Calculated properties

According to HSE06 with spin–orbit coupling, Si0.0625Ge0.9375/In0.375Ga0.625P on AlAs0.5P0.5(110) has a hole barrier from the first layer into the second of 1.001 eV and a computed first layer's gap of 0.679 eV.

At the r2SCAN+rVV10 level, the tetragonal BaMoO$_{4}$ (101)/orthorhombic NaAlF$_{4}$ (010) interface shows a work of separation of 0.60 J/m², a shortest distance across of 2.32 Å and an interface dipole of -0.86 eV.

According to r2SCAN+rVV10 with HSE06 band edges, the hexagonal C (0001)/monoclinic ZrSe$_{3}$ (001) interface (remark: this method failed a lab check: a barrier's change between two metals on one substrate) has an electron barrier of 0.27 eV and a hole barrier of 0.67 eV.

According to r²SCAN, the Zr$_{5}$Si$_{3}$/Si (111) contact, with Au segregated at the interface has an interface energy of 0.79 J/m².

At the r2SCAN+rVV10 level, the trigonal SnSe$_{2}$ (0001)/orthorhombic BaAu$_{2}$P$_{4}$ (011) interface shows a work of separation of 0.61 J/m², a shortest distance across of 2.31 Å and an interface dipole of 0.38 eV.

According to r2SCAN with HSE06 band edges, the AuSn/Si (001) contact (remark: this method failed its lab check) has an electron barrier of 0.65 eV and a hole barrier of 0.47 eV.

According to r2SCAN+rVV10 with HSE06 band edges, the cubic YMg (110)/monoclinic ZrS$_{3}$ (001) interface (remark: this method failed a lab check: a barrier's change between two metals on one substrate) has an electron barrier of 0.11 eV and a hole barrier of 1.86 eV.

According to r2SCAN+rVV10 with HSE06 band edges, a film of cubic GaSb (100) on cubic RbF (100) has a valence offset (film less substrate) of 4.75 eV and a conduction offset (film less substrate) of -2.38 eV.

According to r2SCAN+rVV10, the β-Mo$_{2}$N (001)/monoclinic XeF$_{3}$ (11$\bar{1}$) interface (remark: this method failed a lab check: work of separation) has a work of separation of 4.35 J/m².

At the r2SCAN+rVV10 with HSE06 band edges level, Cmc21 Si2N2O(110) on R-3c GaF3(01-12) shows a valence offset (film less substrate) of 3.29 eV and a conduction offset (film less substrate) of 2.18 eV.

At the r²SCAN level, Si(001)/HfSi$_{2}$(010) heterointerface with As atoms occupying Si sites (at a coverage of 1.69 × 10¹⁴ atoms cm⁻²) (remark: the contact is strongly strained; an idealized interface; this method failed its lab check) shows an energy relative to the main interface site (in place of Si, in the interior of Si) of 0.67 eV, an energy relative to the main interface site (in place of Si, in the seventh atomic layer of Si) of 0.66 eV, an energy relative to the main interface site (in place of Si, in the third atomic layer of Si) of 0.47 eV, an energy relative to the main interface site (in place of Si, in the first atomic layer of Si) of 0.40 eV, an energy relative to the main interface site (in place of Si, in the second atomic layer of HfSi2) of 0.00 eV and an energy relative to the main interface site (in place of Si, in the third atomic layer of HfSi2) of 0.02 eV.

According to r²SCAN, crystalline Mo3NbN4 on amorphous HfO2 (remark: a learned potential made the glass; this method failed its lab check) has an effective work function of 4.050 eV.

According to r2SCAN with HSE06 band edges, Er3Si5 on CdSe(10-10) (remark: this method failed a lab check: a barrier's change between two contacts on one III–V crystal; this method failed a lab check: a barrier's change between two nitrides or other such compounds on Si or Ge; 4f levels left out) has an electron barrier of -0.39 eV and a hole barrier of 1.81 eV.

At the r2SCAN+rVV10 level, C2/m NbAs2(20-1) on P4/nmm Ta2Se(001) shows a work of separation of 0.75 J/m², a shortest distance across of 3.09 Å and a contact potential of 1.45 eV.

According to r2SCAN+rVV10, bilayer VCl3 (remark: this method failed a lab check: normal stiffness) has a normal stiffness of 51.3 GPa/nm.

According to r2SCAN+rVV10 with HSE06 band edges, the hexagonal WN (0001)/rhombohedral InF$_{3}$ (01$\bar{1}$2) interface (remark: this method failed a lab check: a barrier's change between two metals on one substrate) has an electron barrier of 0.99 eV and a hole barrier of 5.44 eV.

At the r2SCAN+rVV10 with HSE06 band edges level, a film of tetragonal MgF$_{2}$ (100) on monoclinic HgCdO$_{2}$ (11$\bar{1}$) shows a valence offset (film less substrate) of -4.25 eV and a conduction offset (film less substrate) of 3.53 eV.

According to HSE06, F-43m InAs(111)A on F-43m AlSb(111)B, fit 3 (remark: not checked against measurements) has a valence offset (film less substrate) of -0.21 eV and a conduction offset (film less substrate) of -1.48 eV. When the interface of AlSb with InAs is measured, the conduction band offset is 1.36 eV (in size, 298 K). When the interface of InAs with AlSb is measured, the valence band offset is 0.11 eV (AlSb's edge is the higher, 300 K).

According to r2SCAN+rVV10, BL MnSe$_{2}$ (remark: this method failed a lab check: work of separation) has a work of separation of 0.304 J/m².

According to r2SCAN+rVV10, the fcc Rh (111)/delafossite PtCoO$_{2}$ (0001) interface has a work of separation of 5.85 J/m², a shortest distance across of 2.72 Å and a contact potential of -0.18 eV.

At the r2SCAN with HSE06 band edges level, Al on GaSb(110) (remark: this method failed a lab check: a barrier's change between two contacts on one III–V crystal; this method failed a lab check: a barrier's change between two nitrides or other such compounds on Si or Ge) shows an electron barrier of 0.40 eV and a hole barrier of 0.14 eV. Measurements on Al on GaSb find a Schottky barrier for electrons of 0.6 eV (300 K, n-type, highest reported value).

At the r2SCAN+rVV10 level, a film of HoHg(110) on RbLaS₂(101̄4) shows a shortest distance across of 2.78 Å and an interface dipole of 1.60 eV.

According to r2SCAN with HSE06 band edges, the Nb$_{3}$Pb/3C-SiC (110) contact (remark: this method failed its lab check) has an electron barrier of 0.18 eV and a hole barrier of 2.05 eV.

According to r2SCAN+rVV10 with HSE06 band edges, Fm-3m Ar(110) on Fm-3m Mg2Ge(110) has a valence offset (film less substrate) of -6.98 eV and a conduction offset (film less substrate) of 3.01 eV.

At the r2SCAN+rVV10 level, the tetragonal Bi$_{2}$OS$_{2}$ (001)/monoclinic Y$_{2}$Si$_{2}$O$_{7}$ (110) interface shows a work of separation of 0.56 J/m², a shortest distance across of 2.71 Å and an interface dipole of 0.03 eV.

According to r²SCAN, a Zn$_{0.6}$Ho$_{0.4}$O$_{1.2}$/single-layer MoSe$_{2}$ gate stack (remark: a learned potential made the glass; this method failed its lab check) has an insulator density of 7.035 g/cm³ and an insulator's optical permittivity of 3.891.

At the r²SCAN level, MoSi2 on Si(111), with segregated In shows an interface energy of 1.64 J/m².

At the r2SCAN+rVV10 with HSE06 band edges level, a film of cubic CrN (100) on cubic ZnSe (110) shows a valence offset (film less substrate) of 0.61 eV and a conduction offset (film less substrate) of -0.12 eV.

According to r²SCAN, PbPd on amorphous ZrO2 (remark: a learned potential made the glass) has a work function of the parted electrode of 3.943 eV and a unrelaxed work of separation of 0.204 J/m².

At the r2SCAN+rVV10 with HSE06 band edges level, the orthorhombic Y$_{4}$C$_{5}$ (010)/orthorhombic Ca$_{2}$SiO$_{4}$ (100) interface (remark: this method failed a lab check: a barrier's change between two metals on one substrate) shows an electron barrier of 1.08 eV and a hole barrier of 4.85 eV.

According to r2SCAN with hybrid band edges, a Ta$_{0.8}$Ti$_{0.2}$O$_{2.06}$N$_{0.23}$/4H-SiC gate stack (remark: a learned potential made the glass; this method failed a lab check: barrier for electrons) has an electron barrier of 0.004 eV.

At the r2SCAN with HSE06 band edges level, PdCoO2 on c-BN(110) (remark: this method failed its lab check) shows an electron barrier of 4.58 eV and a hole barrier of 1.20 eV.